{"compound": "PtNiGe2", "space_group": "P21/m", "system": "(010) surface, 5.4 Å film", "method": "r2SCAN meta-GGA", "workfunction [eV]": 4.74}
{"compound": "cubic ordered ScHf0.25Zr0.75IrCo", "space_group": "P-43m", "method": "DFT (PBEsol)", "density ρ [g/cm^3]": 10.57, "mean nearest-neighbour distance [Å]": 2.747, "cell length a [Å]": 6.358, "avg. distance from Hf to its 8 NNs [Å]": 2.741, "avg. distance from Zr to its 8 NNs [Å]": 2.757}
{"compound": "cubic Laves phase PuRh2", "system": "Pd atom occupying a Rh lattice site (Pd_Rh), 1 out of 16", "method": "r2SCAN meta-GGA", "remark": "doubtful: it includes the strain energy of another functional's geometry", "substitution energy [eV]": -1.79}
{"compound": "Mn2Rh3Ge", "system": "thin film exposing the (010) face, ca. 13 Å thick, in the ordered crystal's own setting, outermost Mn sites occupied by Re", "method": "DFT (PBEsol)", "remark": "doubtful", "mean nearest-neighbour distance [Å]": 2.559, "vertical distance between the top and bottom atoms [Å]": 11.04, "minimum distance d_min from a substitution site to any atom in the rest of the slab [Å]": 2.526}
{"compound": "Al2Te5", "space_group": "I4/m", "method": "HSE06 hybrid DFT", "E_form [eV per atom]": -0.41}
{"compound": "orthorhombic platinum silicide", "space_group": "Pnma", "method": "LDA (VWN)", "DOS near EF (about ±0.4 eV) [states/eV per atom]": 0.244}
{"compound": "cubic IrPtSi", "space_group": "F-43m", "method": "HSE06 hybrid DFT", "DOS near EF (about ±0.2 eV) [states/eV per atom]": 0.239, "mean Fermi velocity ⟨vF⟩ [10⁵ m/s]": 12.75}
{"compound": "rhombohedral In2CrAlO6", "space_group": "R3", "method": "DFT (PBEsol)", "bulk modulus B [GPa]": 185}
{"compound": "monoclinic MnCrAl2B2", "space_group": "C2/m", "method": "DFT (PBEsol)", "DOS near EF (about ±0.4 eV) [states/eV per atom]": 0.545, "enthalpy of mixing ΔH_mix from the Cmmm end members MnAlB and CrAlB [meV per atom]": 0.810}
{"compound": "cubic SnCoGe", "space_group": "F-43m", "system": "(110)-oriented surface, 14.5 Å thick", "method": "HSE06 hybrid DFT", "calculated band-gap energy [eV]": 0.00}
{"compound": "bcc vanadium", "method": "r2SCAN meta-GGA", "cell length a [Å]": 2.983, "density ρ [g/cm^3]": 6.371, "mean nearest-neighbour distance [Å]": 2.584, "shortest interatomic contact [Å]": 2.584, "measured": "a = 3.04 Å (bcc), density = 6.09 g/cm³ (298 K, X-ray density)"}
{"compound": "tetragonal HfTi2N3", "space_group": "P4/nmm", "system": "S atom occupying a N lattice site (S_N) (next to 6 Ti), 1 out of 24", "method": "SevenNet-l3i5 (machine-learned potential)", "substitution energy [eV]": 1.55}
{"compound": "monoclinic InGa2As2Sb", "space_group": "Cm", "method": "PET-OMat-S (machine-learned potential)", "E_form [eV per atom]": -0.23}
{"compound": "rutile SnO2", "space_group": "P42/mnm", "system": "Au substituting for Sn, 12.5% Au", "method": "r2SCAN meta-GGA", "remark": "doubtful", "calculated largest eigenvalue gap in the neighborhood of the Fermi level [eV]": 0.643, "measured": "undoped SnO2 (P42/mnm): band gap = 3.5 eV (approximate)"}
{"compound": "tetragonal MnAuZn2", "space_group": "I-4m2", "system": "neutral Mn-on-Zn antisite defect (Mn_Zn) (site 2 of 2), 32-atom supercell, elemental reference states", "method": "r2SCAN meta-GGA", "defect formation energy [eV]": 0.15}
{"compound": "double perovskite strontium aluminum tantalate", "space_group": "Fm-3m", "system": "Ag atom occupying a Ta lattice site (Ag_Ta), 1 out of 4", "method": "HSE06 hybrid DFT", "calculated largest eigenvalue gap in the neighborhood of the Fermi level [eV]": 3.340, "calculated occupied-unoccupied gap [eV]": 1.789}
{"compound": "Y5CN4", "space_group": "R-3m", "method": "HSE03", "DOS near EF (about ±0.4 eV) [states/eV per atom]": 0.177}
{"compound": "Y2Ni6AlTl3", "space_group": "C2/m", "method": "r2SCAN meta-GGA", "density ρ [g/cm^3]": 9.497, "mean nearest-neighbour distance [Å]": 2.541, "cell length a [Å]": 10.19, "lattice constant b [Å]": 8.362, "unit-cell parameter c [Å]": 5.635, "β angle of the conventional unit cell [deg]": 121.6}
{"compound": "rhombohedral LaYPS", "space_group": "R3m", "system": "(11-20)-oriented surface, 10.1 Å thick", "method": "DFT-LDA", "workfunction [eV]": 3.03}
{"compound": "orthorhombic CoIr2Cu3Al3", "space_group": "Fmm2", "method": "MS1", "remark": "doubtful: it includes the strain energy of another functional's geometry", "enthalpy of mixing ΔH_mix from the I4mm end members CoCuAl and IrCuAl [meV per atom]": -7.303}
{"compound": "tetragonal La2Pd2In", "space_group": "P4/mbm", "method": "MACE-MPA-0 (machine-learned potential)", "atomic volume [Å³/atom]": 25.3}
{"compound": "cubic MgCu3O4", "space_group": "Pm-3m", "method": "r2SCAN+D3(BJ)", "remark": "doubtful: it includes the strain energy of another functional's geometry", "E_form [eV per atom]": -1.26}
{"compound": "pyrite-type palladium diselenide", "system": "Sb atom occupying a Pd lattice site (Sb_Pd), 1 out of 8", "method": "r2SCAN meta-GGA", "DOS near EF (about ±0.4 eV) [states/eV per atom]": 0.531}
{"compound": "MnS5F", "space_group": "P1", "system": "sheet, 1 layer", "method": "rVV10", "mean nearest-neighbour distance [Å]": 2.051, "vertical distance between the top and bottom atoms [Å]": 4.923, "cell length a [Å]": 4.246, "lattice constant b [Å]": 4.703}